Crystal; Space group; Case; Functional; Remark; Result
cubic Ba1 Bi1 Hg1 K1; F-43m; -; PET-MAD-S 1.6 (machine-learned potential); -; bulk modulus 22 GPa
orthorhombic Cd1 O8 Si1 Zn5; Immm; -; SevenNet-0 (machine-learned potential); -; heat of formation -1.5 eV per atom
rhombohedral ordered CdSi0.5Ge0.5O3; R-3; R-3 order with 100% unlike pairs; LDA; doubtful: it includes the strain energy of another functional's geometry; heat of formation -2.2 eV per atom
monoclinic ordered In2SSe1.5Te0.5; Pm; -; r2SCAN+D3(BJ); -; median photon energy hν for optical transitions 4.431 eV
monoclinic ordered GaP0.6As0.4; C2; +2.25% shear strain between [010] and [001]; PET-OMat-S (machine-learned potential); -; "strain-induced change in total energy 1.870 meV per atom; shear stress σ_s 1.245 GPa"
orthorhombic Mo1 Nb1 Si1; Pnma; -; PBEsol; -; volume 15 Å³ per atom
monoclinic Bi1 Ge2 Pd8; C2/m; -; PBEsol; -; volume 16 Å³ per atom
SnSSe; P63mc; +1% biaxial strain in the (0001) plane; LDA; -; "strain-induced change in total energy 2.018 meV per atom; average of the two in-plane principal stresses (tension taken as positive) 1.367 GPa"
orthorhombic Co2 Cu1 Sn2; Pmma; -; r2SCAN; -; net spin moment 0.2 μB per atom
tetragonal ordered Ba0.25Sr0.5Ca0.25MgCoSn2; I4/mmm; on the lattice of BaSr2CaMg4Co4Ga8; HSE06; -; calculated band gap 0.0 eV
cubic Co1 Fe3 N4; P-43m; -; PET-OMat-S (machine-learned potential); -; volume 9 Å³ per atom
tetragonal Cu3 Ir1 Sc4; I4/mmm; I4/mmm order with 42% unlike pairs; r2SCAN; -; "DOS within ~0.4 eV of E_F 0.637 states/eV per atom; ΔE vs. P4/mmm order -14.98 meV per atom"
CaCu2Sn2; C2/m; -; SevenNet-0 (machine-learned potential); -; heat of formation -0.3 eV per atom
orthorhombic ordered Cd0.75Mg0.25S0.5Te0.5; Pmm2; -1.6% biaxial strain in the (100) plane; DD-RSH-CAM; -; calculated band gap 1.8 eV
rhombohedral Cd5 S6 Se1 Zn2; R3m; -3% uniaxial strain along [0001]; r2SCAN; -; mean transverse strain ε_trans 0.959 %
tetragonal Ni1 Ta7; I4/mmm; -; r2SCAN; doubtful: two programs disagree under PBEsol; "n at 589 nm 2.739; extinction coefficient at 589 nm 3.970"
cubic Ga1 Ti6 Zn1; Pm-3; -; LDA (VWN); -; DOS within ~0.2 eV of E_F 0.840 states/eV per atom
cubic CsZnF3 (cesium zinc trifluoride); Pm-3m; -; PBEsol; -; electron effective mass 0.39 m0
C26H12Br4GaS14; P21/m; +1.6% biaxial strain in the (001) plane; r2SCAN; -; calculated band gap 0.0 eV
orthorhombic Cu6 Nb1 Ti5; Immm; on the lattice of Ti5NbIr6; r2SCAN+SOC; -; DOS within ~0.4 eV of E_F 1.022 states/eV per atom
rhombohedral Ca2 Rh3 Ti1; R-3m; +3.6% biaxial strain in the (11-20) plane, other dimensions held; r2SCAN; -; "DOS within ~0.2 eV of E_F 0.827 states/eV per atom; strain-induced change in total energy 34.34 meV per atom; average of the two in-plane principal stresses (tension taken as positive) 8.026 GPa"
SrOsF6; R-3; -; HSE06; -; volume 14 Å³ per atom
tetragonal Cl4 H1 Li5; I4/mmm; +2% uniaxial strain along [110], other dimensions held; HSE03; -; calculated E_g (direct) 5.575 eV
rhombohedral Cs1 La1 Se2; R-3m; -; PET-OMat-S (machine-learned potential); -; volume 37 Å³ per atom